Computed values

DFT-PBEsol predicts that a Vac_O (q = 0) center (site 3 of 4) in Sn2SiGeO8 (space group C2) (24-atom cell, chemical potentials of the pure elements) has a formation enthalpy of 3.4 eV.

revPBE0 gives Mg8PSe7 (space group Cm) (far pair) (remark: doubtful) a computed largest Eg near the Fermi energy of 2.188 eV.

DFT-HSE06 predicts that the (10-10) face of Sc2TiB6 (space group P6/mmm) (9.3 Å thick film) has an electronic DOS in a window of about ±0.2 eV centered on the Fermi energy of 0.226 states/eV per atom.

DFT-PBEsol predicts that Mn2Fe5Co (space group R3m) has a frequency of the lowest Γ-point optical mode (negative values denote imaginary frequencies) of 82.22 cm^-1.

DFT-PBEsol predicts that Mn2Ni9Sb (space group P4/mmm) has an electronic DOS in a window of about ±0.4 eV centered on the Fermi energy of 0.997 states/eV per atom, a spin polarization near the Fermi level of 9.34 % and a largest local magnetic moment (spin contribution) of 3.149 μB.

r²SCAN+D4 gives KLiMgO2 (space group C2/m) an electron band mass of 0.46 m_e.

DFT-r2SCAN gives an As_Ge center in CuAl2-type iron digermanide (1-in-16 replacement) a ΔE_sub of 0.0 eV.

MS-PBEl predicts that a neutral He interstitial in Ti2AgAl3 (space group R-3m) (24-atom cell) has an electronic DOS in a window of about ±0.4 eV centered on the Fermi energy of 0.602 states/eV per atom and a spin polarization near the Fermi level of -20.74 %.

DFT-r2SCAN gives a Vac_Ge (q = 0) center (site 9 of 11) in Sn4Ge11Si (space group P3m1) (48-atom cell, chemical potentials of the pure elements) (remark: doubtful: a label or description may not fit the structure that was computed) a formation enthalpy of 1.4 eV.

DFT-PBEsol gives Na substituting for Zn in wurtzite ZnS (space group P63mc) (1 in 18) a ΔE_sub of 1.3 eV.

r²SCAN+D3(BJ) gives a Cl_S center in Mg3CdS4 (space group P-43m) (1-in-16 replacement) a ΔE_sub of 1.6 eV.

vdW-DF-cx predicts that Sr2Ir2GaSi (space group P4mm) has an electronic DOS in a window of about ±0.4 eV centered on the Fermi energy of 0.458 states/eV per atom.

DFT-r2SCAN gives Se substituting for O in Bi2CuO4 (space group P4/ncc) (1 in 16) (remark: not the ground state) a total magnetization of the cell of 4 μB and a largest local magnetic moment (spin contribution) of 0.633 μB.

DFT-r2SCAN gives the (0 1 0) face of Mg2Cd3STe4 (space group Cm) (6.7 Å thick film) a VBM depth below vacuum of 5.8 eV.

DFT (LDA) gives the (100) surface of NaO3 (space group Imm2) (9.3 Å film) (remark: doubtful: the cells may differ in a second way, such as a distortion that only some of them made, so their differences needn't come from the stated change) an electronic DOS in a window of about ±0.2 eV centered on the Fermi energy of 0.442 states/eV per atom.

DFT-HSE06 predicts that the (11-20) surface of RbLiRuF6 (space group P312) (5.3 Å film) (remark: doubtful: the run may have ended in a false, metastable or unconverged electronic or spin state) has a magnetic moment of 0.2 Bohr magnetons per atom.

DFT-r2SCAN predicts that a Vac_Zn (q = 0) center (site 1 of 3) in CaZn11 (space group I4_1/amd) (cell size N_atoms = 24) has an average outward movement of the atoms coordinating the defect site of -0.018 Å and a largest host-atom relaxation distance of 0.101 Å.

HISS gives Sn4Cd2Te3S3 (space group Amm2) a computed band gap Eg of 0.0 eV.

PET-OMat-S (machine-learned potential) predicts that CaZnAsH (space group R-3m) has a mean atomic volume of 18 Å3/atom.

DFT (LDA) predicts that the (0001) face of C40 chromium disilicide (space group P6_222) (6.3 Å thick film) (remark: doubtful: it includes the strain energy of another functional's geometry) has a surface energy γ of 2.2 J/m².

DFT-r2SCAN predicts that the (0 1 0) face of IrCu (space group C2/m) (8.0 Å thick film) has a computed band gap Eg of 0.0 eV.

DD-r²SCANH gives Ag2ZnSnS4 (space group I-42m) a computed largest Eg near the Fermi energy of 1.644 eV and a computed HOMO-LUMO gap of 1.644 eV.

DFT-r2SCAN gives the (1 1 0) face of CrIrGa2 (space group Fm-3m) (8.5 Å thick film) a computed band gap Eg of 0.0 eV.

N12 predicts that a Cl_Se center (6-fold site) in BaCu4Se3 (space group Cmcm) (1-in-12 replacement) (remark: doubtful: it includes the strain energy of another functional's geometry) has a ΔE_sub of 0.6 eV.

In experiments on Ag2CO3 (P21/m), the band gap is 2.5 eV (monoclinic). DFT-HSE06 gives monoclinic silver carbonate a computed largest Eg near the Fermi energy of 1.900 eV and a computed HOMO-LUMO gap of 1.900 eV.

DFT-PBEsol predicts that a Rh_V center in barium orthovanadate (Ba3V2O8) (space group R-3m) (1-in-4 replacement) has a computed HOMO-LUMO gap of 0.813 eV.

PET-MAD-S 1.6+D3(BJ) (machine-learned potential) predicts that InGaSSe (space group Pmn21) has an isotropic shear modulus μ (Hill approximation) of 23.47 GPa, a VRH-averaged elastic modulus E of 57.10 GPa, a Poisson's ratio (Hill) of 0.216, a speed of sound (longitudinal, polycrystalline) of 3.544 km/s, a transverse elastic wave velocity in the polycrystal of 2.132 km/s and a Debye temperature from elastic constants of 244.2 K.

SCAN+rVV10 predicts that the (001) surface of ZnGeO3 (space group Pnma) (10.0 Å film) has a conduction band minimum below the vacuum level of 5.5 eV.

HISS+SOC gives a Ta_W (q = 0) center in Ta2V3W (space group R-3m) (cell size N_atoms = 24) an electronic DOS in a window of about ±0.4 eV centered on the Fermi energy of 0.506 states/eV per atom.

DFT-PBEsol predicts that a (100) surface slab of Ag4In5 (~10 Å thick, outermost In replaced by Au) (remark: doubtful: the cells may differ in a second way, such as a distortion that only some of them made, so their differences needn't come from the stated change) has an average nearest-neighbor distance of 2.812 Å, a thickness between the outermost atoms of 7.894 Å and a substituent–host nearest-neighbor distance in the film of 2.764 Å.

DFT (LDA) predicts that a Se_S (q = 0) center (next to 1 Ta and 2 W) in TaW3S4Se4 (space group Pmm2) (24-atom cell, chemical potentials of the pure elements) (remark: doubtful: it includes the strain energy of another functional's geometry) has a formation enthalpy of 0.6 eV.

DFT-r2SCAN predicts that a Pt_Li center in NaLi2AsO4 (space group Pmn2_1) (Pt doping level: 25%) (remark: doubtful) has a total magnetization of the cell of 0.200 μB and a largest local magnetic moment (spin contribution) of 0.104 μB.